Simulation summary

trigonal Ta₂B [#164] was studied in MACE-MPA-0 (machine-learned potential), where its elastic constant C44 equals 69.23 GPa, its Poisson's ratio (Hill) equals 0.375, its isotropic aggregate VP equals 5.156 km s⁻¹, its S-wave velocity of the polycrystalline material equals 2.306 km s⁻¹ and its elastic Debye temperature θD equals 317.0 K. In experiments on Ta2B (I4/mcm), the Debye temperature is 328 K (calorimetric, traces of γ-TaB, low-temperature specific heat). cubic Zn₃V [#221] was studied in DFT-PBE, where its average DOS within approximately ±0.2 eV of the Fermi level equals 0.473 states/eV per atom, its average band velocity magnitude at EF equals 3.734 10⁵ m/s, its G_VRH equals 74.68 GPa, its VRH-averaged elastic modulus E equals 186.6 GPa, its elastic constant C11 equals 186.3 GPa and its elastic constant C12 equals 92.85 GPa. Within DFT (r2SCAN), marcasite-type RuAs₂ [#58] is found to have a hole eff. mass (directional harmonic avg.) of 0.287 m_0. Within DFT-PBEsol, Ge3Si3N8 [C2] (+2.4% uniaxial strain along [001]) is found to have a distance from Ge to its farthest first-shell neighbor of 1.870 Å and an average strain perpendicular to the loading direction of -0.870 %.